PBEsol+DMFT predicts that Fe5Co7 [P3m1, #156] has a largest instantaneous moment of a d shell of 2.158 μB. PBEsol+DMFT predicts that a (100) slab of CaFeSn3 [I4mm, #107] (d_slab = 9.4 Å) has a largest instantaneous moment of a d shell of 2.084 μB and a mass enhancement of the quasiparticles of 2.134. PBEsol+DMFT predicts that TaCo3 [I4/mmm] (remark: doubtful: the result may have an error that comes from the set-up or the analysis) has a largest instantaneous moment of a d shell of 1.484 μB. PBEsol+DMFT gives a (11-20) slab of Ni3AgAl4 [R3m, #160] (d_slab = 4.1 Å) a largest instantaneous moment of a d shell of 1.036 μB.